crystal	space group	measured	theory	remark	E_form [eV atom⁻¹]
tripotassium hexafluoroaluminate	#87	K3AlF6 (I41/a): formation enthalpy = -3326.3 kJ/mol (298 K)	rev-vdW-DF2	doubtful: it includes the strain energy of another functional's geometry	-3.27
Ni₂Sn₄Zn	#166	-	r²SCAN	-	-0.13
C₁₂H₁₀Cl₂CdN₂O₄	#2	-	MS2	doubtful: it includes the strain energy of another functional's geometry	-0.41
Co₄Cu₃	#139	-	PBEsol	-	0.10